At the DD-PBE0 level, TiGeO4 in Cmmm, orthorhombic shows a calculated smallest valence-to-conduction band gap at the same k-point of 2.800 eV. At the HSEsol level, ordered Ga0.5Al0.5N in Pmmn, orthorhombic (at 4 GPa) shows a calculated smallest valence-to-conduction band gap at the same k-point of 3.876 eV. At the DFT (PBEsol) level, AlBN2 in Pmn21, orthorhombic (+2% biaxial strain in the (100) plane) shows a calculated smallest valence-to-conduction band gap at the same k-point of 4.406 eV. At the DFT (PBEsol) level, CdPbF6 in R-3, rhombohedral (+1.5% biaxial strain in the (0001) plane) shows a calculated smallest valence-to-conduction band gap at the same k-point of 2.333 eV.